Al2GdPd5 (100) (No. 139) by r2SCAN -> surface energy 1.60 J/m²
As2BaCa2O8 (No. 148) by HSE06 -> electronic permittivity 3.10, lowest optical vibration at Γ 79 cm⁻¹, highest vibration at Γ, with the longitudinal shift 915 cm⁻¹